1. PdCrO4 in Cmcm: r²SCAN m*_DOS (electrons) 4.6 mₑ, CB effective density of states at 300 K 2.5e+20 per cm³, energy separation to the next conduction band of the same spin 0.00 eV, effective mass of holes 2.3 mₑ, density-of-states mass md* for holes 2.8 mₑ, effective DOS Nv (T = 300 K) 1.2e+20 per cm³
2. KEuP4O12 in P21/c: r²SCAN m*_DOS (electrons) 18 mₑ, CB effective density of states at 300 K 1.9e+21 per cm³, energy separation to the next conduction band of the same spin 0.00 eV, energy separation to the opposite-spin conduction band minimum 3.79 eV, effective mass of holes 41 mₑ, density-of-states mass md* for holes 12 mₑ
3. Ag2FeF5 in Immm: r2SCAN+U m*_DOS (electrons) 5.5 mₑ, CB effective density of states at 300 K 3.2e+20 per cm³, energy separation to the next conduction band of the same spin 0.00 eV, effective mass of holes 4.5 mₑ, density-of-states mass md* for holes 5.5 mₑ, effective DOS Nv (T = 300 K) 3.2e+20 per cm³
4. LiFeAlH6 in P63: r²SCAN m*_DOS (electrons) 1.5 mₑ, CB effective density of states at 300 K 4.6e+19 per cm³, energy of the next conduction band above the lowest one 0.90 eV, effective mass of holes 7.3 mₑ, density-of-states mass md* for holes 9.8 mₑ, effective DOS Nv (T = 300 K) 7.7e+20 per cm³
5. K2TlVSe4 in I-42m: r2SCAN+rVV10 m*_DOS (electrons) 1.4 mₑ, CB effective density of states at 300 K 4e+19 per cm³, energy of the next conduction band above the lowest one 0.61 eV, effective mass of holes 1.2 mₑ, density-of-states mass md* for holes 3.1 mₑ, effective DOS Nv (T = 300 K) 1.3e+20 per cm³
6. RbCO3 in C2/c: r²SCAN m*_DOS (electrons) 11 mₑ, CB effective density of states at 300 K 8.9e+20 per cm³, energy of the next conduction band above the lowest one 0.00 eV, effective mass of holes 7.9 mₑ, density-of-states mass md* for holes 22 mₑ, effective DOS Nv (T = 300 K) 2.6e+21 per cm³
7. Mg2AsPO7 in Cm: r²SCAN m*_DOS (electrons) 0.51 mₑ, CB effective density of states at 300 K 9.2e+18 per cm³, energy of the next conduction band above the lowest one 2.91 eV, effective mass of holes 3.6 mₑ, density-of-states mass md* for holes 4.3 mₑ, effective DOS Nv (T = 300 K) 2.2e+20 per cm³
8. Sr3Th2NpN6 in C2/m: r²SCAN m*_DOS (electrons) 0.59 mₑ, CB effective density of states at 300 K 1.1e+19 per cm³, energy separation to the next conduction band of the same spin 0.50 eV, energy separation to the opposite-spin conduction band minimum 0.10 eV, effective mass of holes 2.1 mₑ, density-of-states mass md* for holes 2.9 mₑ
9. Ca2Cu2US5 in C2/m: r²SCAN m*_DOS (electrons) 3.1 mₑ, CB effective density of states at 300 K 1.4e+20 per cm³, energy separation to the next conduction band of the same spin 0.03 eV, energy separation to the opposite-spin conduction band minimum 0.38 eV, effective mass of holes 3.2 mₑ, density-of-states mass md* for holes 5.0 mₑ
10. ErAsTe in Pnma: r²SCAN m*_DOS (electrons) 0.32 mₑ, CB effective density of states at 300 K 4.5e+18 per cm³, energy of the next conduction band above the lowest one 0.00 eV, effective mass of holes 0.37 mₑ, density-of-states mass md* for holes 1.3 mₑ, effective DOS Nv (T = 300 K) 3.8e+19 per cm³
11. Zn3PBr2Cl in Pm: r2SCAN+rVV10 m*_DOS (electrons) 0.27 mₑ, CB effective density of states at 300 K 3.5e+18 per cm³, energy of the next conduction band above the lowest one 0.65 eV, effective mass of holes 0.48 mₑ, density-of-states mass md* for holes 0.97 mₑ, effective DOS Nv (T = 300 K) 2.4e+19 per cm³
12. CsCaAs in P4/nmm: r2SCAN+rVV10 m*_DOS (electrons) 0.59 mₑ, CB effective density of states at 300 K 1.2e+19 per cm³, energy of the next conduction band above the lowest one 0.13 eV, effective mass of holes 2.0 mₑ, density-of-states mass md* for holes 6.8 mₑ, effective DOS Nv (T = 300 K) 4.5e+20 per cm³